Computed values

The (101) surface of Zr2BiO2 (I4/mmm) (7.1 Å film) was studied in rMS-RPBEl, where its electron affinity (EA) equals 2.30 eV.